* the gas-phase ion-pair formation e⁻ + Zr(NH2)3(NMe2) → Zr(NH2)3⁺ + NMe2⁻ + e⁻: r2SCAN-D4//ωB97X-D3(BJ) (remark: not checked against measurements) thermochemical threshold energy at 0 K 8.82 eV
* the gas-phase dissociative ionization e⁻ + InMe2(SiCl3) → InMe(SiCl3) + CH3⁺ + 2 e⁻: ωB97M-V//ωB97X-D3(BJ) (remark: not checked against measurements) thermochemical threshold energy at 0 K 12.45 eV
* gas-phase dissociative ionization e⁻ + Fe(CO)3(NCMe) → Fe(CO)3⁺ + MeCN + 2 e⁻, NCMe: acetonitrile: B2GP-PLYP-D3(BJ)//ωB97X-D3(BJ) (remark: not checked against measurements; spin-contaminated) thermochemical threshold energy at 0 K 8.20 eV
* gas-phase reaction e + BH(OH) → B(OH) + H⁺ + 2e: r2SCAN-D4//ωB97X-D3(BJ) (remark: not checked against measurements) thermochemical threshold energy at 0 K 16.24 eV
* the gas-phase dissociative electron attachment e⁻ + MoEtCl3 → MoCl3 + C2H5⁻: r2SCAN-D4//ωB97X-D3(BJ) (remark: not checked against measurements) thermochemical threshold energy at 0 K 2.64 eV
* the gas-phase dissociative ionization e⁻ + CH2FCN → CH2FC⁺ (rearranged) + N + 2 e⁻, parent molecule: fluoroacetonitrile: CCSD(T)//ωB97X-D3(BJ) thermochemical threshold energy at 0 K 15.47 eV
* gas-phase dissociative electron attachment e⁻ + Rh(OMe)3 → Rh(OMe)2⁻ (rearranged) + OCH3: B2GP-PLYP-D3(BJ)//ωB97X-D3(BJ) (remark: not checked against measurements) thermochemical threshold energy at 0 K 0.69 eV
* MoCl₂Br₂ + Cl⁻ channel of DEA to gaseous MoCl₃Br₂: B2GP-PLYP-D3(BJ)//ωB97X-D3(BJ) (remark: not checked against measurements) thermochemical threshold energy at 0 K -1.46 eV
* dissociative electron attachment to gas-phase SiClBr₂ yielding SiBr₂⁻ + Cl: CCSD(T)//ωB97X-D3(BJ) (remark: not checked against measurements) thermochemical threshold energy at 0 K 1.35 eV
* gas-phase dissociative electron attachment e⁻ + Zn(NEt2) → Zn + NEt2⁻: ωB97M-V//ωB97X-D3(BJ) (remark: not checked against measurements) thermochemical threshold energy at 0 K -0.27 eV
* CO + Cl⁻ channel of DEA to gaseous ClCO: PBE0-D3(BJ)//ωB97X-D3(BJ) (remark: not checked against measurements) thermochemical threshold energy at 0 K -2.84 eV
* the gas-phase dissociative electron attachment e⁻ + WOCl4(OH2) → WCl4(OH2) + O⁻: B2GP-PLYP-D3(BJ)//ωB97X-D3(BJ) (remark: not checked against measurements) thermochemical threshold energy at 0 K 4.95 eV
* gas-phase electron–ZrClBr₂ collision process yielding the ZrBr₂⁺ fragment ion, a neutral Cl atom and 2 free electrons: r2SCAN-D4//ωB97X-D3(BJ) (remark: not checked against measurements) thermochemical threshold energy at 0 K 12.36 eV
* reaction InCl₂(AsH₃)(g) + e⁻ → InCl₂⁻(g) + AsH₃(g): CCSD(T)//ωB97X-D3(BJ) (remark: not checked against measurements) thermochemical threshold energy at 0 K -3.02 eV
* gas-phase electron–SiH₃ collision process yielding the SiH₂⁺ fragment ion, a neutral H atom and 2 free electrons: B2GP-PLYP-D3(BJ)//ωB97X-D3(BJ) (remark: not checked against measurements) thermochemical threshold energy at 0 K 11.85 eV
* gas-phase dissociative ionization e⁻ + GeH2(thf) → GeH2 + THF⁺ + 2 e⁻, thf: tetrahydrofuran: B2GP-PLYP-D3(BJ)//ωB97X-D3(BJ) (remark: not checked against measurements) thermochemical threshold energy at 0 K 10.14 eV
* gas-phase reaction e + AlOCl → AlCl + O⁺ + 2e: B2GP-PLYP-D3(BJ)//ωB97X-D3(BJ) (remark: not checked against measurements) thermochemical threshold energy at 0 K 18.02 eV
* gas-phase dissociative ionization e⁻ + InMe2F → InMe2 + F⁺ + 2 e⁻: r2SCAN-D4//ωB97X-D3(BJ) (remark: not checked against measurements) thermochemical threshold energy at 0 K 22.69 eV
* gas-phase dissociative ionization e⁻ + Co(CO)(NO)(CNMe) → Co(CO)(NO) + CNMe⁺ + 2 e⁻, CNMe: methyl isocyanide: PBE0-D3(BJ)//ωB97X-D3(BJ) (remark: not checked against measurements) thermochemical threshold energy at 0 K 12.83 eV
* dissociative electron attachment to gas-phase CF₃I yielding CF₃⁻ + I: PBE0-D3(BJ)//ωB97X-D3(BJ) (remark: not checked against measurements) thermochemical threshold energy at 0 K 0.72 eV
* TaCl₄(PH₃) + Cl⁻ channel of DEA to gaseous TaCl₅(PH₃): ωB97M-V//ωB97X-D3(BJ) (remark: not checked against measurements) thermochemical threshold energy at 0 K -0.05 eV
* gas-phase reaction e + C₂H₃F → C₂H₃ + F⁺ + 2e, parent molecule: fluoroethylene: PBE0-D3(BJ)//ωB97X-D3(BJ) thermochemical threshold energy at 0 K 22.67 eV
* gas-phase dissociative ionization e⁻ + LaMe2(OH) → LaMe(OH)⁺ + CH3 + 2 e⁻: ωB97M-V//ωB97X-D3(BJ) (remark: not checked against measurements) thermochemical threshold energy at 0 K 7.73 eV
* the gas-phase dissociative ionization e⁻ + SiFBrI → SiFBr + I⁺ + 2 e⁻: ωB97M-V//ωB97X-D3(BJ) (remark: not checked against measurements) thermochemical threshold energy at 0 K 11.42 eV